Simulation summary

crystal	symmetry	system	functional	remark	result
the gas-phase reaction V(NtBu)Br3 → V(NtBu)Br2 + Br	-	-	PBE0-D3(BJ)	-	BDE at 298 K 271.3 kJ mol⁻¹; entropy of reaction at 298 K and 1 bar 165 J/(mol K)
SiO2 on Si(110)	-	Si atom (bonded to 3 Si at 2.35 to 2.40 Å; 2.2 Å from the defect's centre; 4.6 Å into the Si from the interface) at a Si vacancy (charge -1; spin moment 1 μB; 4.8 Å into the Si from the interface) in a stack	hybrid DFT (HSE06)	one small model of the interface	q_Si (IAO, ground state) -0.14 e
bare α-quartz SiO2(0001), closed by siloxane bridges	-	band of the antisymmetric deformation of CH3 bonded to N (mixed with the antisymmetric deformation of CH3 bonded to C; scissor of CH2 bonded to C and N; 8 modes per cell) at the reacting site after the step Hf(NEtMe)4 → Hf(NEtMe)3* + NEtMe*, cell area 1.4 nm²	r2SCAN+rVV10	not checked against measurements; the product may have lower forms	infrared intensity per cell for polarization perpendicular to the surface 12 km/mol
reaction Ir(EtCp)(chd)* → Ir(cyclo[CH2CHCHCHCHCH])(EtCp)* + H* on Ir(111) precovered with 7.4 O per nm²	-	1.61 nm² cell, chd: 1,3-cyclohexadiene	r2SCAN+rVV10//rev-vdW-DF2	the same calculation in rev-vdW-DF2 missed its lab check on clean surfaces' barriers; includes a transfer of charge that depends on the cell, and is probably overstated; an adsorbed state may be short-lived	E_TS − E_IS, with the adsorbed reactant as initial state 0.39 eV
dissociation of BiOCl into BiCl and O in the gas phase	-	-	ωB97M-V//ωB97X-D3(BJ)	not checked against measurements	BDE at 0 K 3.26 eV
atomic hydrogen on the (101̄5) surface of ruthenium precovered with 2.4 ethylcyclopentadienyl groups per square nanometer	-	surface cell area 1.69 nm²	RPBE//rev-vdW-DF2	the same calculation in rev-vdW-DF2 missed its lab check on clean surfaces; the clean surface's cell may differ in width	change in adsorption energy relative to the clean surface (positive = weaker binding) 0.21 eV
unsupported (011̄2) slab of corundum-type α-Ga₂O₃ (space group R3̄c) containing 3 cation layers	-	indexed with a = 5.0 Å, b = 5.0 Å, c = 13.4 Å, no adsorbates	r2SCAN+rVV10	not checked against measurements	surface energy σ (mean of both faces) 1.9 J/m2; energy relative to the bulk β (C2/m) phase 1055.0 meV per cation; energy of the crystal that it was cut from relative to the bulk β (C2/m) phase -1.3 meV per cation; unsigned vacuum potential jump ΔV_vac between opposite faces 1.39 eV
gas-phase ion-pair formation e⁻ + BCl2(acac) → BCl2⁺ + acac⁻ + e⁻	-	acac: acetylacetonato	PBE0-D3(BJ)//ωB97X-D3(BJ)	not checked against measurements	thermochemical onset at 0 K 10.40 eV
4H-silicon carbide	P6₃mc	F interstitial defect paired with a F interstitial defect (Fᵢ–Fᵢ), 4H polytype, charge -1, spin 1/2, about Cs symmetry, nucleus: Si with 4 C at 1.85 to 1.89 Å, 4.41 Å from the atom with the most spin	hybrid DFT (HSE06)	this charge is never the stable one	integrated spin magnetization in the atom's Voronoi volume 0.005 electrons; l = 0 projected spin population in the atom's PAW sphere 0.001 electrons; p-projected spin magnetization within the atom's PAW sphere 0.003 electrons
gaseous GeHF	-	name: fluorogermylene	binary-encounter-Bethe (BEB) theory on Hartree-Fock orbitals with an ωB97M-V threshold	not checked against measurements	electron-impact TICS at 10 eV 0.0111 Å²; electron-impact TICS at 12 eV 0.387 Å²; electron-impact TICS at 15 eV 0.895 Å²; electron-impact TICS at 20 eV 1.84 Å²; electron-impact TICS at 30 eV 3.29 Å²; electron-impact TICS at 50 eV 4.37 Å²
W/W₂C/W via interface, bcc (110) on both sides, with ≈10 Å of melt-quenched W₂C	-	most stable of 3 small samples, stacking sequence given bottom to top, close-packed rows aligned	DFT-PBEsol	the same calculation in r2SCAN missed its lab check; a learned potential made the glass; the film has reacted with the leads	rigid-separation work at the weakest cleavage plane 6.09 J/m2; work of separation with relaxation, at the weakest rigid cut 5.01 J/m2; rigid work of separation between the lower W and the W₂C 7.04 J/m2; rigid work of separation between the W₂C and the upper W 6.09 J/m2
a CuInP2S6-type monolayer of CuInP2Se6	-	relaxed from a polar start, dipole pointing up	r2SCAN+rVV10	another form is lower than the polar one	a 6.416 angstrom